Simulation summary

Crystal, System, Theory, Remark, Result
gas-phase reaction TaCl4(NH2) → TaCl3(NH2) + Cl, -, a collision-limit estimate on ωB97M(2)//PBE0-D3(BJ), not checked against measurements, log10 of an upper bound on the high-pressure rate constant in s⁻¹ (200 °C) -24.3; log10 of an upper bound on the high-pressure rate constant in s⁻¹ (300 °C) -17.0; log10 of an upper bound on the high-pressure rate constant in s⁻¹ (400 °C) -11.8
the gas-phase reaction Co(Me-amd)2 → Co(Me-amd) + Me-amd, "Me-amd: N,N'-dimethylacetamidinato", a collision-limit estimate on PBE0-D3(BJ), not checked against measurements; a ground state's spin is unsure, log10 of an upper bound on the high-pressure rate constant in s⁻¹ (200 °C) -24.0; log10 of an upper bound on the high-pressure rate constant in s⁻¹ (300 °C) -16.4; log10 of an upper bound on the high-pressure rate constant in s⁻¹ (400 °C) -11.0
gas-phase reaction Sn(NMe2)(OH)3 → Sn(NMe2)(OH)2 + OH, -, a collision-limit estimate on r2SCAN-D4//PBE0-D3(BJ), not checked against measurements, log10 of an upper bound on the high-pressure rate constant in s⁻¹ (200 °C) -17.4; log10 of an upper bound on the high-pressure rate constant in s⁻¹ (300 °C) -11.2; log10 of an upper bound on the high-pressure rate constant in s⁻¹ (400 °C) -6.8
gas-phase reaction [Y(OH)3]2 → 2 Y(OH)3, -, a collision-limit estimate on PBE0-D3(BJ), not checked against measurements, log10 of an upper bound on the high-pressure rate constant in s⁻¹ (200 °C) -10.3; log10 of an upper bound on the high-pressure rate constant in s⁻¹ (300 °C) -5.3; log10 of an upper bound on the high-pressure rate constant in s⁻¹ (400 °C) -1.8
gas-phase reaction WCl5(CO) → WCl5 + CO, -, a collision-limit estimate on CCSD(T)//PBE0-D3(BJ), not checked against measurements; spin-orbit coupling is treated only roughly; at the collision or kT/h limit, log10 of an upper bound on the high-pressure rate constant in s⁻¹ (200 °C) 13.0; log10 of an upper bound on the high-pressure rate constant in s⁻¹ (300 °C) 13.1; log10 of an upper bound on the high-pressure rate constant in s⁻¹ (400 °C) 13.1
gas-phase reaction AsMe2(tBu) → AsMe2 + tBu, -, a collision-limit estimate on PBE0-D3(BJ), not checked against measurements, log10 of an upper bound on the high-pressure rate constant in s⁻¹ (200 °C) -4.6; log10 of an upper bound on the high-pressure rate constant in s⁻¹ (300 °C) -0.3; log10 of an upper bound on the high-pressure rate constant in s⁻¹ (400 °C) 2.7
gas-phase reaction BCl2(OSiH3) → BCl2 + OSiH3, -, a collision-limit estimate on r2SCAN-D4//PBE0-D3(BJ), not checked against measurements, log10 of an upper bound on the high-pressure rate constant in s⁻¹ (200 °C) -45.8; log10 of an upper bound on the high-pressure rate constant in s⁻¹ (300 °C) -34.5; log10 of an upper bound on the high-pressure rate constant in s⁻¹ (400 °C) -26.6
gas-phase reaction TaMe4 → TaMe3 + Me, -, a collision-limit estimate on ωB97M(2)//PBE0-D3(BJ), not checked against measurements; a ground state's spin is unsure, log10 of an upper bound on the high-pressure rate constant in s⁻¹ (200 °C) -15.3; log10 of an upper bound on the high-pressure rate constant in s⁻¹ (300 °C) -9.5; log10 of an upper bound on the high-pressure rate constant in s⁻¹ (400 °C) -5.4
gas-phase reaction Hf(NEt2)(OMe)3 → Hf(OMe)3 + NEt2, -, a collision-limit estimate on CCSD(T)//PBE0-D3(BJ), not checked against measurements, log10 of an upper bound on the high-pressure rate constant in s⁻¹ (200 °C) -20.6; log10 of an upper bound on the high-pressure rate constant in s⁻¹ (300 °C) -13.3; log10 of an upper bound on the high-pressure rate constant in s⁻¹ (400 °C) -8.1
the gas-phase reaction WO2(OH)2 → WO2(OH) + OH, -, a collision-limit estimate on r2SCAN-D4//PBE0-D3(BJ), not checked against measurements, log10 of an upper bound on the high-pressure rate constant in s⁻¹ (200 °C) -35.7; log10 of an upper bound on the high-pressure rate constant in s⁻¹ (300 °C) -26.2; log10 of an upper bound on the high-pressure rate constant in s⁻¹ (400 °C) -19.6
gas-phase reaction SbCl2(NMe2) → SbCl2 + NMe2, -, a collision-limit estimate on PBE0-D3(BJ), not checked against measurements, log10 of an upper bound on the high-pressure rate constant in s⁻¹ (200 °C) -5.5; log10 of an upper bound on the high-pressure rate constant in s⁻¹ (300 °C) -1.3; log10 of an upper bound on the high-pressure rate constant in s⁻¹ (400 °C) 1.7
gas-phase reaction Zn(OH)2 → Zn(OH) + OH, -, a collision-limit estimate on CCSD(T)//PBE0-D3(BJ), not checked against measurements, log10 of an upper bound on the high-pressure rate constant in s⁻¹ (200 °C) -28.9; log10 of an upper bound on the high-pressure rate constant in s⁻¹ (300 °C) -20.9; log10 of an upper bound on the high-pressure rate constant in s⁻¹ (400 °C) -15.2
gas-phase reaction [Al(SiH3)3]2 → 2 Al(SiH3)3, -, a collision-limit estimate on ωB97M(2)//PBE0-D3(BJ), not checked against measurements; at the collision or kT/h limit, log10 of an upper bound on the high-pressure rate constant in s⁻¹ (400 °C) 13.1
gas-phase reaction W(CO)5(CNMe) → W(CO)4(CNMe) + CO, CNMe: methyl isocyanide, a collision-limit estimate on PBE0-D3(BJ), not checked against measurements, log10 of an upper bound on the high-pressure rate constant in s⁻¹ (200 °C) -2.4; log10 of an upper bound on the high-pressure rate constant in s⁻¹ (300 °C) 1.4; log10 of an upper bound on the high-pressure rate constant in s⁻¹ (400 °C) 4.1
gas-phase reaction ZnCl(acac) → Zn(acac) + Cl, acac: acetylacetonato, a collision-limit estimate on CCSD(T)//PBE0-D3(BJ), not checked against measurements, log10 of an upper bound on the high-pressure rate constant in s⁻¹ (200 °C) -32.3; log10 of an upper bound on the high-pressure rate constant in s⁻¹ (300 °C) -23.7; log10 of an upper bound on the high-pressure rate constant in s⁻¹ (400 °C) -17.6
gas-phase reaction CdH → Cd + H, -, a collision-limit estimate on CCSD(T)//PBE0-D3(BJ), not checked against measurements, log10 of an upper bound on the high-pressure rate constant in s⁻¹ (200 °C) 6.9; log10 of an upper bound on the high-pressure rate constant in s⁻¹ (300 °C) 8.2; log10 of an upper bound on the high-pressure rate constant in s⁻¹ (400 °C) 9.1
gas-phase reaction WOCl4(SMe2) → WOCl4 + Me2S, -, a collision-limit estimate on PBE0-D3(BJ), not checked against measurements, log10 of an upper bound on the high-pressure rate constant in s⁻¹ (200 °C) 10.3; log10 of an upper bound on the high-pressure rate constant in s⁻¹ (300 °C) 11.7; log10 of an upper bound on the high-pressure rate constant in s⁻¹ (400 °C) 12.6
gas-phase reaction MoOI4 → MoOI3 + I, -, a collision-limit estimate on PBE0-D3(BJ), not checked against measurements, log10 of an upper bound on the high-pressure rate constant in s⁻¹ (200 °C) 7.3; log10 of an upper bound on the high-pressure rate constant in s⁻¹ (300 °C) 9.0; log10 of an upper bound on the high-pressure rate constant in s⁻¹ (400 °C) 10.2
the gas-phase reaction Rh(MeCp)(C2H4)2 → Rh(MeCp)(C2H4) + C2H4, -, a collision-limit estimate on PBE0-D3(BJ), not checked against measurements, log10 of an upper bound on the high-pressure rate constant in s⁻¹ (200 °C) 0.0; log10 of an upper bound on the high-pressure rate constant in s⁻¹ (300 °C) 3.2; log10 of an upper bound on the high-pressure rate constant in s⁻¹ (400 °C) 5.4
gas-phase reaction Rh(Me-amd)(cod) → Rh(Me-amd) + cod, "Me-amd: N,N'-dimethylacetamidinato, cod: 1,5-cyclooctadiene", a collision-limit estimate on r2SCAN-D4//PBE0-D3(BJ), not checked against measurements; a ground state's spin is unsure; the program warned about an electronic state, log10 of an upper bound on the high-pressure rate constant in s⁻¹ (200 °C) -23.4; log10 of an upper bound on the high-pressure rate constant in s⁻¹ (300 °C) -15.6; log10 of an upper bound on the high-pressure rate constant in s⁻¹ (400 °C) -10.2
the gas-phase reaction W(CO)5(N2) → W(CO)5 + N2, -, a collision-limit estimate on CCSD(T)//PBE0-D3(BJ), not checked against measurements, log10 of an upper bound on the high-pressure rate constant in s⁻¹ (200 °C) 7.2; log10 of an upper bound on the high-pressure rate constant in s⁻¹ (300 °C) 9.0; log10 of an upper bound on the high-pressure rate constant in s⁻¹ (400 °C) 10.2
gas-phase reaction WCp2H2 → WCpH2 + Cp, -, a collision-limit estimate on CCSD(T)//PBE0-D3(BJ), not checked against measurements; a ground state's spin is unsure, log10 of an upper bound on the high-pressure rate constant in s⁻¹ (200 °C) -38.3; log10 of an upper bound on the high-pressure rate constant in s⁻¹ (300 °C) -27.7; log10 of an upper bound on the high-pressure rate constant in s⁻¹ (400 °C) -20.3
gas-phase reaction Bi(NMe2)3 → Bi(NMe2)2 + NMe2, -, a collision-limit estimate on PBE0-D3(BJ), not checked against measurements, log10 of an upper bound on the high-pressure rate constant in s⁻¹ (200 °C) 0.6; log10 of an upper bound on the high-pressure rate constant in s⁻¹ (300 °C) 4.0; log10 of an upper bound on the high-pressure rate constant in s⁻¹ (400 °C) 6.4
gas-phase reaction Te(tBu)Cl → TeCl + tBu, -, a collision-limit estimate on ωB97M(2)//PBE0-D3(BJ), not checked against measurements; spin-orbit coupling is treated only roughly, log10 of an upper bound on the high-pressure rate constant in s⁻¹ (200 °C) -4.6; log10 of an upper bound on the high-pressure rate constant in s⁻¹ (300 °C) -0.5; log10 of an upper bound on the high-pressure rate constant in s⁻¹ (400 °C) 2.4